1. AgCd$_{2}$AlSe$_{4}$ (I$\bar{4}$2m): derived from AMSET without the carriers' screening of phonons (r2SCAN's bands fitted to HSE06's, with spin-orbit coupling), and from the phonons' Boltzmann equation (r2SCAN+rVV10) peak n-type ZT at 600 K with the lattice thermal conductivity scaled from 300 K 0.281
2. BeCdSi$_{2}$P$_{4}$ (I$\bar{4}$): derived from AMSET without the carriers' screening of phonons (r2SCAN's bands fitted to HSE06's, with spin-orbit coupling), and from the phonons' Boltzmann equation (r2SCAN) peak n-type ZT at 600 K with the lattice thermal conductivity scaled from 300 K 0.237
3. ordered Cd$_{0.75}$Zn$_{0.25}$Se (P$\bar{4}$3m): derived from AMSET without the carriers' screening of phonons (r2SCAN's bands fitted to HSE06's, with spin-orbit coupling), and from the phonons' Boltzmann equation (r2SCAN+rVV10) peak n-type ZT at 600 K with the lattice thermal conductivity scaled from 300 K 0.105
4. CuGa2AsS2 (I-4m2): derived from AMSET without the carriers' screening of phonons (r2SCAN's bands fitted to HSE06's, with spin-orbit coupling), and from the phonons' Boltzmann equation (r2SCAN) peak n-type ZT at 600 K with the lattice thermal conductivity scaled from 300 K 0.099